r2SCAN meta-GGA gives Sc$_2$TiIr$_5$B$_2$ [P4/mbm, #127] a number of 2p electrons per boron atom in filled states of 2.6 and an occupied B 2p band centre relative to E$_F$ of -5.54 eV.

r2SCAN meta-GGA predicts that Ca$_2$MnPt$_4$Si$_3$ [P-4m2, #115] has a plasma frequency ω$_p$ of 3.32 eV, a square root of the mean-square Fermi velocity of 4.33 ×10⁵ m/s, a figure of merit ρ$_{0λ}$ of 20.0 ×10⁻¹⁶ Ω m², a ħω_p,min of 1.44 eV, a largest intraband plasma frequency of 3.94 eV and a resistivity–mean free path product along the best axis of 14.4 ×10⁻¹⁶ Ω m².

r²SCAN+rVV10 shifted to the HSE06 gap gives HgZnSeS [R3m, #160] a RI at 589 nm (polarization ⊥ c) of 2.77 and a refractive index at 589 nm for light polarized along c of 2.93.

r²SCAN+rVV10 predicts that Rb$_3$Bi$_2$NpS$_6$ [C2/m, #12] has a m$_h$* (20° from c*) of 24 mₑ and an effective mass of holes at 20° to the a-axis of 40 mₑ.

r2SCAN meta-GGA gives Ag$_2$MnGeS$_4$ [Pna2$_1$, #33] a number of 4d electrons per silver atom in filled states of 9.8, a barycentre of the filled part of the Ag 4d band referenced to the valence band edge E$_v$ of -3.05 eV, a number of 3d electrons per manganese atom in filled states of 5.3, a barycentre of the filled part of the Mn 3d band referenced to the valence band edge E$_v$ of -2.70 eV, a number of 4s electrons per germanium atom in filled states of 1.2 and a barycentre of the filled part of the Ge 4s band referenced to the valence band edge E$_v$ of -10.58 eV.

r2SCAN meta-GGA predicts that AgCdF6 [P-1] (remark: Some of its fitted couplings may be false, so none of these values can be relied on) has an average silver spin moment with its induced spin polarisation included of 1 μB.

r2SCAN meta-GGA gives PtCuAu$_2$ [R3m, #160] a mean atomic volume of 16 A^3/atom.

r²SCAN+rVV10 shifted to the HSE06 gap gives C14H14N4O6 [P-1] a long-wavelength index of refraction of 1.83, a high-frequency dielectric constant ε$_∞$ of 3.34, a real part of the complex refractive index at 589 nm of 1.92, a birefringence Δn at long wavelengths of 0.541, a birefringence at 589 nm of 0.673 and an E$_{onset}$ (direct absorption, α = 1/μm) of 2.72 eV.